DFT results

| crystal | space group | case | theory | result | experiment |
|---|---|---|---|---|---|
| Pt7Mn | #139 | +0.75% uniaxial strain along [001] | DFT (PBEsol) | density of states within about 0.4 eV of the Fermi level 1.133 states/eV per atom; largest spin moment on one atom 3.830 μB | - |
| Ca3Mn2N4 | C2/m | spins alternating (010) planes | DFT (PBEsol) | density of states within about 0.4 eV of the Fermi level 0.502 states/eV per atom; largest spin moment on one atom 0.679 μB; energy relative to the ferromagnetic start -1.11 meV per Mn atom | - |
| ordered WVS0.5Te3.5 | #156 | -2% biaxial strain in the (0001) plane | rev-vdW-DF2 | density of states within about 0.4 eV of the Fermi level 0.487 states/eV per atom; spin polarisation near the Fermi level -7.01 %; largest spin moment on one atom 0.770 μB; energy relative to the unstrained cell 9.269 meV/atom; mean in-plane stress, positive in tension -2.969 GPa | - |
| CrPt | P4/mmm | - | DFT (PBEsol) | density of states within about 0.4 eV of the Fermi level 0.941 states/eV per atom; largest spin moment on one atom 1.855 μB; magnetocrystalline anisotropy (positive for an easy axis) 0.078 meV/atom; magnetocrystalline anisotropy per volume (positive for an easy axis) 0.927 MJ/m³; orbital moment of the most magnetic element 0.011 μB | CrPt (CuAuI type, P4/mmm): ordered moment = 2.24 μB (for Cr, 300 K, atomically ordered) |
| ordered FeP0.25Sb0.625As0.125 | #8 | - | HSE06 hybrid DFT | density of states within about 0.4 eV of the Fermi level 0.312 states/eV per atom; spin polarisation near the Fermi level 8.60 %; largest spin moment on one atom 2.471 μB | - |
| FeCuSi | Cmcm | at 8 GPa | HSE06 hybrid DFT | density of states within about 0.4 eV of the Fermi level 0.234 states/eV per atom; largest spin moment on one atom 2.567 μB | - |
| TaHf4S9Te | #156 | - | vdW-DF | density of states within about 0.4 eV of the Fermi level 0.245 states/eV per atom | - |
| V3Zn | Pm-3m | spins alternating (111) planes | DFT (PBEsol) | density of states within about 0.4 eV of the Fermi level 1.269 states/eV per atom; largest spin moment on one atom 0.000 μB; energy relative to the ferromagnetic start 0.99 meV per V atom | - |
| Al7Cu6Pd | #10 | - | HSE06 hybrid DFT | density of states within about 0.4 eV of the Fermi level 0.171 states/eV per atom | - |
| Co8CrW2Ti | #156 | - | r2SCAN meta-GGA | density of states within about 0.4 eV of the Fermi level 1.072 states/eV per atom; spin polarisation near the Fermi level -31.21 %; largest spin moment on one atom 3.067 μB | - |
| Al7Ni2Nb2Ta | #8 | +2% biaxial strain in the (100) plane | DFT (PBEsol) | density of states within about 0.4 eV of the Fermi level 0.640 states/eV per atom; energy relative to the unstrained cell 10.39 meV/atom; mean in-plane stress, positive in tension 5.444 GPa | - |
| Mo3SnS2Se4Te2 | #156 | - | DFT (PBEsol) | density of states within about 0.4 eV of the Fermi level 0.206 states/eV per atom | - |